rev-vdW-DF2 predicts that the band of the symmetric C-H stretch of CH3 bonded to Si (3 modes per cell) at the reacting site after the step O-H* + SiMe3(NMe2) → O-SiMe3* + HNMe2 on (0001) face of 4H-SiC with each surface silicon capped by a single OH group (1.0 nm² per periodic cell) (remark: an idealized termination; the product may have lower forms) has a harmonic wavenumber (intensity-weighted mean) of 2938 cm-1.

DFT-r2SCAN predicts that interstitial H in Si2N2O [Cmc21] (charge -1, C1 symmetry, local vibrational mode: the 2nd highest of 2, a bend or wag of H across its bond to Si) (remark: may lie within the host's longitudinal optical band) has a harmonic wavenumber of 1272 cm-1.

DFT-PBEsol gives the band of the bend of OH bonded to Ta (the highest in wavenumber of 3 such; one mode per cell) on amorphous Ta2O5 with 4.7 OH/nm² (1.3 nm² per periodic cell) (remark: such values missed their lab check in r2SCAN+rVV10; one small patch, and a learned potential made the glass) a harmonic wavenumber of 985 cm-1.

DFT-PBEsol predicts that the band of the Si-Ge stretch of GeH3 bonded to Si (mixed with the motion of the slab's own bonds; one mode per cell) at the reacting site after the step GeH4(g) → GeH3* + H* (at the two atoms of one dimer (bare Si and bare Si)) on clean Si0.75Ge0.25(001)-2×1 (2.4 nm² per periodic cell) (remark: the product may have lower forms) has a harmonic wavenumber of 408 cm-1.

DFT-PBEsol predicts that the band of the rock of CH3 bonded to Si (mixed with the antisymmetric Si-C stretch of CH3 bonded to Si; the 3rd highest in wavenumber of 3 such; one mode per cell) at the reacting site after the step O-H* + SiMe3Cl → O-SiMe2Cl* + CH4 on amorphous SiO2 with 4.1 OH per nm² (1.5 nm² cell) (remark: such values missed their lab check in r2SCAN+rVV10; one small patch, and a learned potential made the glass; the product may have lower forms) has a harmonic wavenumber of 671 cm-1.

rev-vdW-DF2 gives the band of the symmetric N-C stretch of CH3 bonded to N (mixed with the rock of CH3 bonded to N; one mode per cell) at the reacting site after the step Ge-H* + SiMe3(NMe2) → Ge-NMe2* + SiHMe3 on Ge(100)-(2×1):H with one H bonded to each Ge of every dimer (1.3 nm² per periodic cell) (remark: the product may have lower forms) a harmonic wavenumber of 927 cm-1.

DFT-r2SCAN predicts that interstitial H next to interstitial O in InGaZnO4 [P2/m] (Ga and Zn ordered in rows, charge +1, C1 symmetry, local vibrational mode: the 4th highest of 4, a bend or wag of H across its bond to O) has a harmonic wavenumber of 962 cm-1, a harmonic wavenumber (D in place of the defect's H) of 721 cm-1 and a harmonic wavenumber (¹⁸O in place of ¹⁶O at the defect's O) of 952 cm-1.

DFT-PBEsol predicts that the band of the bend of OH bonded to Sn (6 modes per cell) on hydroxylated rutile SnO2(110), with 4.7 terminal OH and 4.7 bridging OH per nm² (1.3 nm² per periodic cell) (remark: such values missed their lab check in r2SCAN+rVV10) has a harmonic wavenumber (intensity-weighted mean) of 921 cm-1.

rev-vdW-DF2 gives the band of the antisymmetric Hf-Cl stretch of Cl bonded to Hf (2 modes per cell) at the reacting site after the step Si-H* + HfCl4 → Si-HfCl3* + HCl on Si(100)-(2×1):H with one H bonded to each Si of every dimer (1.2 nm² per periodic cell) (remark: the product may have lower forms) a harmonic wavenumber (intensity-weighted mean) of 386 cm-1.

DFT-PBEsol gives the band of the Al-N stretch of N bonded to Al and two C (mixed with the motion of the slab's own bonds; one mode per cell) at the reacting site after the step SiMe3(NMe2) → SiMe3* + NMe2* on bare AlN(10-10) (0.9 nm² per periodic cell) (remark: the product may have lower forms) a harmonic wavenumber of 618 cm-1.

HSE06 at r2SCAN's lattice gives the zirconium-carbon pair (Zr_Ga–C_O) in β-gallium oxide [No. 12] (charge -1, at a 6-fold site of Ga and a 4-fold site of O, C1 symmetry, local vibrational mode: the only one, mainly a stretch of Ga-C) (remark: its lab check passed, but had no case like this) a harmonic wavenumber of 923 cm-1.

ωB97X-D3(BJ) predicts that gaseous MnI2⁺ (quintet, cation of: manganese diiodide) has a harmonic wavenumber (mode 1 of 3 in ascending order) of 84 cm-1, a harmonic wavenumber (mode 2 of 3 in ascending order) of 230 cm-1 and a harmonic wavenumber (mode 3 of 3 in ascending order) of 264 cm-1.